We ran PBEsol on the (001) surface plane of MnFeAl2Sn2 (P-4m2) (d_slab = 17.9 Å) and found that its net magnetic moment μ is 0.3 μ_B/atom.
We ran PBEsol on the (001) surface plane of SrNiO2 (Cmcm) (d_slab = 3.7 Å) and found that its net magnetic moment μ is 0.2 μ_B/atom.
We ran PBEsol on the (100) surface of RuCo6 (C2/m) (11.7 Å film) and found that its net magnetic moment μ is 1.3 μ_B/atom.
When a slab cut parallel to the (110) plane of Ra (~11 Å thick, outermost Ra replaced by Mo) is calculated with rev-vdW-DF2, the net magnetic moment μ is 3.3 μ_B/atom.
We ran r2SCAN on a nanosheet of TiCrBr3Cl3 and found that its net magnetic moment μ is 0.5 μ_B/atom.
We ran PBEsol on the (001) surface plane of MnS2 (Pa-3) (d_slab = 10.9 Å) and found that its net magnetic moment μ is 0.6 μ_B/atom.
When the (11-20) surface plane of VSe (P6_3/mmc) (d_slab = 3.6 Å) is calculated with HSE03 (remark: not the ground state), the net magnetic moment μ is 1.5 μ_B/atom.
When a slab cut parallel to the (001) plane of MgMnGe (~13 Å thick, outermost Mg replaced by Al) is calculated with PBEsol, the net magnetic moment μ is 0.7 μ_B/atom.
When the (111) surface of FeCo3 (Pm-3m) (4.0 Å film) is calculated with r2SCAN, the net magnetic moment μ is 2.1 μ_B/atom.
When the (001) surface of rutile MoO2 (P42/mnm) (4.7 Å film) is calculated with RPBE (remark: doubtful: the cells may differ in a second way, such as a distortion that only some of them made, so their differences needn't come from the stated change), the net magnetic moment μ is 0.0 μ_B/atom.
When the (11-20) surface plane of HfVN2 (P-6m2) (d_slab = 3.6 Å) is calculated with r2SCAN, the net magnetic moment μ is 0.6 μ_B/atom.
We ran BLYP on the (111) surface of VPt3 (Pm-3m) (6.7 Å film) and found that its net magnetic moment μ is 0.3 μ_B/atom.
When sidorenkite (Na3MnCPO7) is calculated with r2SCAN, the net magnetic moment μ is 0.4 μ_B/atom.
We ran PBE on Co2FeAl (P4/mmm) and found that its net magnetic moment μ is 1.3 μ_B/atom. Experiment gives Co2FeAl (Fm-3m) a saturation moment per atom of 1.24 μB (bulk).
We ran PBE on the (101) surface plane of L10 NiPt (d_slab = 4.3 Å) and found that its net magnetic moment μ is 0.6 μ_B/atom.
We ran PBE on the (010) surface plane of Ni2AuAg (C2/m) (d_slab = 4.2 Å) and found that its net magnetic moment μ is 0.3 μ_B/atom.
We ran rev-vdW-DF2 on NiTiCl6 (R3) and found that its net magnetic moment μ is 0.2 μ_B/atom.
We ran PBE on the (001) surface of FeCrSi2 (P21) (13.5 Å film) and found that its net magnetic moment μ is 0.3 μ_B/atom.
When Cr5Te3S5 (Cm) is calculated with HSE06, the net magnetic moment μ is 1.1 μ_B/atom.
We ran PBEsol on NiCu (C2/m) and found that its net magnetic moment μ is 0.1 μ_B/atom.
When FeCo4 (C2/m) is calculated with PBEsol, the net magnetic moment μ is 1.8 μ_B/atom. Measurements on Fe0.2Co0.8 (alloy) find a saturation moment per atom of 1.95 μB.
We ran LDA on FeWCoNi (Cmme) and found that its net magnetic moment μ is 0.4 μ_B/atom.
When NiPS3 (C2/m) is calculated with PBE+D3(BJ) (remark: not the ground state), the net magnetic moment μ is 0.4 μ_B/atom.
When the (111) surface of Rb2OsBr6 (Fm-3m) (17.9 Å film) is calculated with WC, the net magnetic moment μ is 0.2 μ_B/atom.